Relaxed structures from a DFT study of these cases:
- the etch step (*Si)2SiF2 + F2(g) → (*Si)SiF3 + *SiF (F2 breaking the Si-Si back bond; once the site has reacted with 1 F2) on Si0.5Ge0.5(100)-(2×1), with one F on each dimer atom
- the etch step F2(g) → F (on a further Ge) + F (on the site's neighbour Si and a further Ge), with the surface's Si-Ge parted (the first reaction of F2 near the Si-Si back bond of (*Si)2SiF2; once the site has reacted with 1 F2) on Si0.5Ge0.5(100)-(2×1), with one F on each dimer atom

They can include metastable forms, forms that only their symmetry keeps from distorting, and reference structures, such as a clean host or a free molecule. Many lattices were held, and may come from another functional. Learned potentials proposed many of the starting structures, and made any amorphous part.

A slab (12 F, 28 Ge, 16 H and 28 Si atoms), relaxed in r2SCAN+rVV10 with the first 32 atoms held:
84
Lattice="11.0667 0 0 0 11.0667 0 0 0 25" pbc="T T F"
H 3.598 0.842 6.015
H 9.121 0.841 6.005
H 4.704 1.916 6.021
H 10.257 1.954 6.036
H 0.807 3.582 6.037
H 6.372 3.599 6.016
H 1.93 4.685 6.029
H 7.483 4.721 6.046
H 9.133 6.326 6.044
H 3.584 6.371 6
H 4.724 7.489 6.036
H 10.237 7.505 6.044
H 0.831 9.102 6.049
H 6.342 9.119 6.042
H 1.928 10.234 6.016
H 7.467 10.225 6.018
Ge 2.767 0 6.959
Ge 8.3 0 6.959
Si 0 2.767 6.959
Ge 5.533 2.767 6.959
Ge 2.767 5.533 6.959
Si 8.3 5.533 6.959
Si 0 8.3 6.959
Si 5.533 8.3 6.959
Si 1.383 1.383 8.343
Ge 6.917 1.383 8.343
Si 4.15 4.15 8.343
Ge 9.683 4.15 8.343
Si 1.383 6.917 8.343
Si 6.917 6.917 8.343
Ge 4.15 9.683 8.343
Ge 9.683 9.683 8.343
Si 2.733 2.794 9.67
Si 0.046 5.533 9.703
Ge 5.536 5.53 9.737
Ge 2.75 8.278 9.747
Si 8.276 8.291 9.684
Si 5.536 11.055 9.716
Ge 11.061 0.046 9.769
Ge 8.322 2.748 9.793
Ge 4.108 1.377 11.029
Ge 9.68 6.919 11.038
Si 1.371 4.132 11.083
Si 6.933 4.161 11.095
Si 1.39 9.696 11.075
Ge 6.911 9.662 11.121
Si 9.706 1.403 11.227
Ge 4.154 6.921 11.226
Ge 5.527 2.773 12.424
Si 8.287 5.542 12.397
Si 2.74 11.029 12.408
Si 0.047 2.796 12.521
Ge 0 8.365 12.459
Ge 2.717 5.462 12.588
Si 5.571 8.314 12.601
Ge 8.306 11.049 12.602
Si 1.434 1.348 13.785
Si 6.959 6.846 13.85
Si 4.17 9.793 13.821
Ge 9.664 4.208 13.868
Ge 1.264 6.897 13.946
Ge 6.846 1.4 13.972
Ge 4.213 4.124 13.992
Si 9.709 9.651 13.955
Si 10.994 0.156 15.125
Ge 3.254 2.189 15.122
Ge 7.757 3.34 15.125
Ge 8.781 7.756 15.118
Ge 2.922 8.223 15.124
Si 5.007 0.458 15.158
Si 6.054 5.111 15.152
Si 10.513 6.006 15.189
F 4.169 7.004 15.441
F 9.992 1.283 15.651
F 0.666 10.587 16.374
F 5.341 0.002 16.649
F 2.71 2.541 16.745
F 5.845 5.416 16.697
F 10.878 5.599 16.684
F 8.255 8.102 16.748
F 2.548 8.697 16.74
F 8.154 3.037 16.798
F 7.842 10.929 17.153
F 9.133 10.645 17.626

A slab (12 F, 28 Ge, 16 H and 28 Si atoms), relaxed in r2SCAN+rVV10 with the first 32 atoms held:
84
Lattice="11.0667 0 0 0 11.0667 0 0 0 25" pbc="T T F"
H 3.598 0.842 6.015
H 9.121 0.841 6.005
H 4.704 1.916 6.021
H 10.257 1.954 6.036
H 0.807 3.582 6.037
H 6.372 3.599 6.016
H 1.93 4.685 6.029
H 7.483 4.721 6.046
H 9.133 6.326 6.044
H 3.584 6.371 6
H 4.724 7.489 6.036
H 10.237 7.505 6.044
H 0.831 9.102 6.049
H 6.342 9.119 6.042
H 1.928 10.234 6.016
H 7.467 10.225 6.018
Ge 2.767 0 6.959
Ge 8.3 0 6.959
Si 0 2.767 6.959
Ge 5.533 2.767 6.959
Ge 2.767 5.533 6.959
Si 8.3 5.533 6.959
Si 0 8.3 6.959
Si 5.533 8.3 6.959
Si 1.383 1.383 8.343
Ge 6.917 1.383 8.343
Si 4.15 4.15 8.343
Ge 9.683 4.15 8.343
Si 1.383 6.917 8.343
Si 6.917 6.917 8.343
Ge 4.15 9.683 8.343
Ge 9.683 9.683 8.343
Si 2.747 2.785 9.673
Si 0.041 5.548 9.7
Ge 5.544 5.521 9.749
Si 8.27 8.294 9.684
Si 5.527 11.062 9.712
Ge 0.002 0.027 9.76
Ge 8.308 2.764 9.783
Ge 2.752 8.275 9.758
Ge 9.674 6.935 11.049
Ge 4.15 1.4 11.052
Si 1.381 4.149 11.054
Si 6.896 4.118 11.126
Si 1.381 9.68 11.097
Ge 6.899 9.665 11.113
Si 9.699 1.394 11.173
Ge 4.168 6.924 11.247
Si 0.058 2.773 12.436
Si 8.297 5.515 12.371
Si 2.76 11.025 12.383
Ge 5.658 2.628 12.539
Ge 11.035 8.374 12.521
Ge 8.264 0.027 12.561
Ge 2.713 5.459 12.591
Si 5.565 8.35 12.64
Si 1.511 1.426 13.705
Ge 9.64 4.09 13.788
Si 6.92 6.768 13.821
Ge 4.238 4.082 13.907
Si 4.126 9.8 13.869
Si 9.815 9.909 13.908
Ge 1.236 6.877 13.975
Ge 7.007 1.132 14.358
Si 0.12 0.279 15.131
Ge 3.269 2.235 15.11
Si 6.032 5.019 15.12
Ge 7.777 3.287 15.157
Si 10.656 5.683 15.218
Ge 2.914 8.174 15.167
F 9.279 8.902 15.183
Si 4.921 0.433 15.28
F 4.199 6.954 15.306
Ge 8.639 7.046 15.453
F 7.986 11.047 15.498
F 10.384 1.34 15.992
F 0.959 10.423 16.125
F 0.106 5.171 16.628
F 2.581 2.622 16.672
F 5.825 5.377 16.658
F 8.386 3.361 16.801
F 2.653 8.481 16.842
F 5.045 10.992 16.785
F 8.156 7.39 17.066

A slab (12 F, 28 Ge, 16 H and 28 Si atoms), relaxed in r2SCAN+rVV10 with the first 32 atoms held:
84
Lattice="11.0667 0 0 0 11.0667 0 0 0 25" pbc="T T F"
H 3.598 0.842 6.015
H 9.121 0.841 6.005
H 4.704 1.916 6.021
H 10.257 1.954 6.036
H 0.807 3.582 6.037
H 6.372 3.599 6.016
H 1.93 4.685 6.029
H 7.483 4.721 6.046
H 9.133 6.326 6.044
H 3.584 6.371 6
H 4.724 7.489 6.036
H 10.237 7.505 6.044
H 0.831 9.102 6.049
H 6.342 9.119 6.042
H 1.928 10.234 6.016
H 7.467 10.225 6.018
Ge 2.767 0 6.959
Ge 8.3 0 6.959
Si 0 2.767 6.959
Ge 5.533 2.767 6.959
Ge 2.767 5.533 6.959
Si 8.3 5.533 6.959
Si 0 8.3 6.959
Si 5.533 8.3 6.959
Si 1.383 1.383 8.343
Ge 6.917 1.383 8.343
Si 4.15 4.15 8.343
Ge 9.683 4.15 8.343
Si 1.383 6.917 8.343
Si 6.917 6.917 8.343
Ge 4.15 9.683 8.343
Ge 9.683 9.683 8.343
Si 2.732 2.796 9.675
Si 0.051 5.528 9.701
Ge 5.532 5.531 9.739
Ge 2.752 8.277 9.748
Si 8.28 8.288 9.685
Si 5.535 11.054 9.715
Ge 11.064 0.044 9.771
Ge 8.323 2.747 9.788
Ge 4.105 1.372 11.031
Ge 9.692 6.913 11.034
Si 1.377 4.141 11.094
Si 6.933 4.159 11.088
Si 1.396 9.695 11.079
Ge 6.91 9.66 11.116
Si 9.709 1.408 11.222
Ge 4.15 6.922 11.234
Ge 5.529 2.77 12.418
Si 8.291 5.54 12.384
Si 2.733 11.034 12.421
Si 0.042 2.804 12.521
Ge 0.015 8.352 12.46
Ge 2.713 5.473 12.617
Si 5.569 8.316 12.599
Ge 8.304 11.055 12.589
Si 1.417 1.362 13.794
Si 6.958 6.837 13.83
Si 4.172 9.795 13.829
Ge 9.666 4.22 13.866
Si 9.702 9.645 13.918
Ge 6.849 1.4 13.965
Ge 4.217 4.111 13.991
Ge 1.267 6.915 14.004
Si 0.045 0 15.117
Ge 3.257 2.18 15.126
Ge 7.768 3.334 15.12
Si 6.059 5.106 15.144
Ge 8.761 7.771 15.098
Si 5.019 0.453 15.164
Si 10.494 6.014 15.213
F 4.222 6.927 15.244
Ge 2.983 8.208 15.173
F 1.04 10.17 15.992
F 10.255 0.905 16.101
F 5.368 11.066 16.65
F 2.715 2.542 16.748
F 5.854 5.427 16.688
F 10.837 5.566 16.7
F 8.14 8.242 16.67
F 8.214 2.982 16.772
F 2.94 8.541 16.865
F 10.328 8.295 17.7
F 0.643 8.149 17.942

A slab (12 F, 28 Ge, 16 H and 28 Si atoms), relaxed in r2SCAN+rVV10 with the first 32 atoms held:
84
Lattice="11.0667 0 0 0 11.0667 0 0 0 25" pbc="T T F"
H 3.598 0.842 6.015
H 9.121 0.841 6.005
H 4.704 1.916 6.021
H 10.257 1.954 6.036
H 0.807 3.582 6.037
H 6.372 3.599 6.016
H 1.93 4.685 6.029
H 7.483 4.721 6.046
H 9.133 6.326 6.044
H 3.584 6.371 6
H 4.724 7.489 6.036
H 10.237 7.505 6.044
H 0.831 9.102 6.049
H 6.342 9.119 6.042
H 1.928 10.234 6.016
H 7.467 10.225 6.018
Ge 2.767 0 6.959
Ge 8.3 0 6.959
Si 0 2.767 6.959
Ge 5.533 2.767 6.959
Ge 2.767 5.533 6.959
Si 8.3 5.533 6.959
Si 0 8.3 6.959
Si 5.533 8.3 6.959
Si 1.383 1.383 8.343
Ge 6.917 1.383 8.343
Si 4.15 4.15 8.343
Ge 9.683 4.15 8.343
Si 1.383 6.917 8.343
Si 6.917 6.917 8.343
Ge 4.15 9.683 8.343
Ge 9.683 9.683 8.343
Si 2.731 2.794 9.672
Si 0.048 5.527 9.702
Ge 5.536 5.53 9.737
Ge 2.753 8.279 9.746
Si 8.276 8.29 9.684
Si 5.531 11.057 9.717
Ge 11.062 0.048 9.769
Ge 8.323 2.75 9.792
Ge 4.101 1.376 11.036
Ge 9.681 6.911 11.031
Si 1.371 4.131 11.09
Si 6.935 4.164 11.095
Si 1.398 9.703 11.072
Ge 6.907 9.662 11.116
Si 9.71 1.409 11.226
Ge 4.153 6.92 11.227
Ge 5.529 2.774 12.42
Si 8.287 5.546 12.402
Ge 0.014 8.352 12.434
Si 2.727 11.039 12.427
Si 0.045 2.799 12.535
Ge 2.718 5.461 12.594
Si 5.566 8.315 12.6
Ge 8.304 11.053 12.586
Si 1.416 1.354 13.823
Si 4.168 9.795 13.823
Ge 9.663 4.215 13.881
Si 6.952 6.847 13.853
Si 9.714 9.638 13.9
Ge 6.85 1.401 13.963
Ge 4.213 4.116 13.99
Ge 1.266 6.903 13.95
Si 10.974 0.11 15.121
Ge 3.268 2.181 15.134
Ge 7.754 3.338 15.127
Ge 8.777 7.78 15.097
Ge 2.927 8.224 15.132
Si 5.023 0.449 15.16
Si 6.05 5.107 15.152
Si 10.504 6.027 15.19
F 4.172 6.994 15.42
F 9.912 1.15 15.704
F 0.661 10.493 16.337
F 5.374 11.054 16.643
F 5.844 5.416 16.697
F 10.866 5.642 16.694
F 8.283 8.245 16.708
F 2.8 2.556 16.773
F 8.145 3.026 16.8
F 2.585 8.674 16.761
F 0.058 3.209 17.473
F 0.278 1.926 17.996

A slab (12 F, 28 Ge, 16 H and 28 Si atoms), relaxed in r2SCAN+rVV10 with the first 32 atoms held:
84
Lattice="11.0667 0 0 0 11.0667 0 0 0 25" pbc="T T F"
H 3.598 0.842 6.015
H 9.121 0.841 6.005
H 4.704 1.916 6.021
H 10.257 1.954 6.036
H 0.807 3.582 6.037
H 6.372 3.599 6.016
H 1.93 4.685 6.029
H 7.483 4.721 6.046
H 9.133 6.326 6.044
H 3.584 6.371 6
H 4.724 7.489 6.036
H 10.237 7.505 6.044
H 0.831 9.102 6.049
H 6.342 9.119 6.042
H 1.928 10.234 6.016
H 7.467 10.225 6.018
Ge 2.767 0 6.959
Ge 8.3 0 6.959
Si 0 2.767 6.959
Ge 5.533 2.767 6.959
Ge 2.767 5.533 6.959
Si 8.3 5.533 6.959
Si 0 8.3 6.959
Si 5.533 8.3 6.959
Si 1.383 1.383 8.343
Ge 6.917 1.383 8.343
Si 4.15 4.15 8.343
Ge 9.683 4.15 8.343
Si 1.383 6.917 8.343
Si 6.917 6.917 8.343
Ge 4.15 9.683 8.343
Ge 9.683 9.683 8.343
Si 2.735 2.793 9.671
Si 0.046 5.532 9.701
Ge 5.537 5.528 9.739
Ge 2.752 8.277 9.745
Si 8.274 8.294 9.686
Si 5.536 11.056 9.716
Ge 11.059 0.046 9.769
Ge 8.32 2.749 9.791
Ge 4.111 1.375 11.033
Ge 9.682 6.919 11.033
Si 1.372 4.133 11.081
Si 6.932 4.156 11.1
Si 1.391 9.696 11.071
Ge 6.908 9.667 11.124
Si 9.7 1.402 11.225
Ge 4.157 6.923 11.226
Ge 5.536 2.76 12.437
Si 8.288 5.546 12.392
Si 2.737 11.029 12.406
Si 0.042 2.795 12.512
Ge 0.004 8.362 12.452
Ge 2.72 5.463 12.585
Si 5.567 8.32 12.604
Ge 8.301 11.054 12.61
Si 1.427 1.352 13.776
Si 6.959 6.849 13.845
Si 4.16 9.795 13.827
Ge 9.664 4.206 13.857
Ge 1.267 6.897 13.944
Si 9.71 9.649 13.941
Ge 6.845 1.39 14.01
Ge 4.213 4.122 13.984
Si 11.039 0.105 15.12
Ge 3.244 2.194 15.114
Ge 7.759 3.356 15.122
Si 6.049 5.117 15.143
Ge 8.797 7.745 15.098
Ge 2.93 8.208 15.133
Si 4.982 0.453 15.179
Si 10.522 5.994 15.18
F 4.191 6.975 15.355
F 10.085 1.18 15.806
F 0.796 10.432 16.259
F 2.683 2.554 16.73
F 5.843 5.42 16.689
F 10.882 5.594 16.677
F 8.302 8.087 16.746
F 5.232 11.047 16.677
F 8.191 3.146 16.806
F 2.636 8.588 16.788
F 8.004 10.417 17.038
F 7.865 0.746 17.24

A slab (12 F, 28 Ge, 16 H and 28 Si atoms), relaxed in r2SCAN+rVV10 with the first 32 atoms held:
84
Lattice="11.0667 0 0 0 11.0667 0 0 0 25" pbc="T T F"
H 3.598 0.842 6.015
H 9.121 0.841 6.005
H 4.704 1.916 6.021
H 10.257 1.954 6.036
H 0.807 3.582 6.037
H 6.372 3.599 6.016
H 1.93 4.685 6.029
H 7.483 4.721 6.046
H 9.133 6.326 6.044
H 3.584 6.371 6
H 4.724 7.489 6.036
H 10.237 7.505 6.044
H 0.831 9.102 6.049
H 6.342 9.119 6.042
H 1.928 10.234 6.016
H 7.467 10.225 6.018
Ge 2.767 0 6.959
Ge 8.3 0 6.959
Si 0 2.767 6.959
Ge 5.533 2.767 6.959
Ge 2.767 5.533 6.959
Si 8.3 5.533 6.959
Si 0 8.3 6.959
Si 5.533 8.3 6.959
Si 1.383 1.383 8.343
Ge 6.917 1.383 8.343
Si 4.15 4.15 8.343
Ge 9.683 4.15 8.343
Si 1.383 6.917 8.343
Si 6.917 6.917 8.343
Ge 4.15 9.683 8.343
Ge 9.683 9.683 8.343
Si 2.722 2.807 9.662
Si 0.04 5.535 9.732
Ge 5.536 5.53 9.734
Ge 2.741 8.279 9.749
Si 8.283 8.286 9.686
Si 5.55 11.051 9.691
Ge 11.063 0.043 9.769
Ge 8.328 2.739 9.798
Ge 4.166 1.427 10.963
Si 1.35 4.094 11.119
Si 6.951 4.176 11.086
Ge 9.7 6.965 11.084
Ge 6.893 9.644 11.1
Si 1.408 9.722 11.085
Si 9.692 1.37 11.238
Ge 4.138 6.911 11.22
Si 2.847 0.001 12.311
Ge 5.533 2.808 12.415
Si 8.296 5.547 12.401
Ge 0.02 8.44 12.53
Si 0.028 2.723 12.578
Ge 2.688 5.467 12.591
Si 5.558 8.299 12.589
Ge 8.258 11.027 12.59
Si 1.564 1.309 13.748
Si 6.89 6.788 13.84
Si 4.187 9.808 13.786
Ge 9.657 4.192 13.875
Ge 6.82 1.406 13.952
Ge 4.178 4.119 13.985
Ge 1.26 6.909 13.968
Si 9.574 9.614 14
F 0.935 0.07 14.616
Ge 3.281 2.185 15.146
Ge 7.738 3.334 15.117
Ge 8.705 7.669 15.076
Ge 2.859 8.328 15.102
Si 5.018 0.444 15.17
Si 6.008 5.075 15.154
Si 10.496 5.993 15.186
F 10.113 1.42 15.581
F 4.071 7.203 15.715
Si 9.782 10.96 15.897
F 8.292 11.011 16.433
F 2.232 9.085 16.526
F 5.353 11.021 16.645
F 2.708 2.574 16.748
F 5.788 5.408 16.692
F 10.849 5.608 16.688
F 8.286 8.117 16.717
F 8.132 3.014 16.788
F 10.727 10.462 17.039

A slab (12 F, 28 Ge, 16 H and 28 Si atoms), relaxed in r2SCAN+rVV10 with the first 32 atoms held:
84
Lattice="11.0667 0 0 0 11.0667 0 0 0 25" pbc="T T F"
H 3.598 0.842 6.015
H 9.121 0.841 6.005
H 4.704 1.916 6.021
H 10.257 1.954 6.036
H 0.807 3.582 6.037
H 6.372 3.599 6.016
H 1.93 4.685 6.029
H 7.483 4.721 6.046
H 9.133 6.326 6.044
H 3.584 6.371 6
H 4.724 7.489 6.036
H 10.237 7.505 6.044
H 0.831 9.102 6.049
H 6.342 9.119 6.042
H 1.928 10.234 6.016
H 7.467 10.225 6.018
Ge 2.767 0 6.959
Ge 8.3 0 6.959
Si 0 2.767 6.959
Ge 5.533 2.767 6.959
Ge 2.767 5.533 6.959
Si 8.3 5.533 6.959
Si 0 8.3 6.959
Si 5.533 8.3 6.959
Si 1.383 1.383 8.343
Ge 6.917 1.383 8.343
Si 4.15 4.15 8.343
Ge 9.683 4.15 8.343
Si 1.383 6.917 8.343
Si 6.917 6.917 8.343
Ge 4.15 9.683 8.343
Ge 9.683 9.683 8.343
Si 2.74 2.791 9.664
Ge 5.532 5.529 9.737
Si 0.038 5.555 9.682
Si 8.277 8.296 9.69
Si 5.539 11.051 9.739
Ge 0 0.036 9.772
Ge 8.329 2.73 9.789
Ge 2.746 8.279 9.75
Si 1.406 4.195 11.026
Ge 9.681 6.922 11.041
Ge 4.075 1.357 11.054
Si 6.929 4.138 11.073
Si 1.381 9.683 11.093
Si 9.728 1.402 11.229
Ge 4.156 6.933 11.227
Ge 6.948 9.674 11.157
Ge 5.536 2.743 12.411
Si 0.062 2.893 12.41
Si 8.27 5.53 12.364
Ge 0.024 8.325 12.489
Si 2.678 11.023 12.471
Ge 2.734 5.465 12.602
Si 5.56 8.328 12.601
Ge 8.371 11.051 12.67
Si 1.411 1.522 13.738
Ge 9.667 4.207 13.815
Si 6.886 6.774 13.802
Si 4.148 9.775 13.855
Ge 6.839 1.374 13.976
Ge 4.222 4.08 13.974
Ge 1.273 6.863 14.003
Si 9.7 9.54 14.003
F 0.125 1.027 14.631
Ge 8.684 7.653 15.044
Ge 3.25 2.184 15.136
Ge 7.789 3.308 15.089
Si 6.052 5.051 15.138
Si 4.996 0.443 15.179
Si 10.47 5.975 15.192
Ge 2.983 8.153 15.178
F 4.239 6.893 15.272
F 1.422 10.311 15.677
Si 10.928 10.031 15.936
F 8.146 8.186 16.627
F 5.343 0.002 16.668
F 2.71 2.584 16.748
F 8.306 2.94 16.717
F 5.86 5.369 16.683
F 10.799 5.537 16.683
F 10.989 8.648 16.717
F 10.354 0.034 16.923
F 2.825 8.429 16.872

A slab (12 F, 28 Ge, 16 H and 28 Si atoms), relaxed in r2SCAN+rVV10 with the first 32 atoms held:
84
Lattice="11.0667 0 0 0 11.0667 0 0 0 25" pbc="T T F"
H 3.598 0.842 6.015
H 9.121 0.841 6.005
H 4.704 1.916 6.021
H 10.257 1.954 6.036
H 0.807 3.582 6.037
H 6.372 3.599 6.016
H 1.93 4.685 6.029
H 7.483 4.721 6.046
H 9.133 6.326 6.044
H 3.584 6.371 6
H 4.724 7.489 6.036
H 10.237 7.505 6.044
H 0.831 9.102 6.049
H 6.342 9.119 6.042
H 1.928 10.234 6.016
H 7.467 10.225 6.018
Ge 2.767 0 6.959
Ge 8.3 0 6.959
Si 0 2.767 6.959
Ge 5.533 2.767 6.959
Ge 2.767 5.533 6.959
Si 8.3 5.533 6.959
Si 0 8.3 6.959
Si 5.533 8.3 6.959
Si 1.383 1.383 8.343
Ge 6.917 1.383 8.343
Si 4.15 4.15 8.343
Ge 9.683 4.15 8.343
Si 1.383 6.917 8.343
Si 6.917 6.917 8.343
Ge 4.15 9.683 8.343
Ge 9.683 9.683 8.343
Si 2.735 2.793 9.671
Si 0.047 5.532 9.701
Ge 5.537 5.526 9.738
Ge 2.752 8.276 9.745
Si 8.275 8.293 9.685
Si 5.537 11.055 9.716
Ge 11.06 0.045 9.768
Ge 8.322 2.747 9.792
Ge 4.112 1.375 11.03
Ge 9.682 6.919 11.033
Si 1.372 4.132 11.082
Si 6.933 4.155 11.099
Si 1.391 9.694 11.07
Ge 6.91 9.666 11.125
Si 9.702 1.399 11.227
Ge 4.156 6.92 11.226
Ge 5.537 2.759 12.435
Si 8.289 5.544 12.391
Si 2.737 11.03 12.402
Si 0.045 2.792 12.512
Ge 0.005 8.361 12.453
Ge 2.719 5.46 12.586
Si 5.568 8.317 12.602
Ge 8.304 11.049 12.613
Si 1.429 1.349 13.775
Si 6.958 6.846 13.844
Si 4.161 9.794 13.82
Ge 9.666 4.204 13.856
Ge 1.266 6.896 13.946
Si 9.712 9.645 13.947
Ge 6.846 1.388 14.006
Ge 4.213 4.117 13.984
Si 11.041 0.105 15.121
Ge 3.247 2.189 15.116
Ge 7.761 3.351 15.118
Si 6.049 5.111 15.141
Ge 8.792 7.742 15.103
Ge 2.931 8.209 15.13
Si 4.987 0.448 15.175
Si 10.519 5.992 15.182
F 4.194 6.977 15.344
F 10.089 1.185 15.803
F 0.799 10.437 16.262
F 2.686 2.551 16.731
F 5.841 5.416 16.687
F 10.881 5.589 16.677
F 8.295 8.083 16.75
F 5.25 11.033 16.669
F 8.191 3.142 16.803
F 2.643 8.588 16.786
F 8.028 10.415 17.089
F 7.886 0.744 17.282
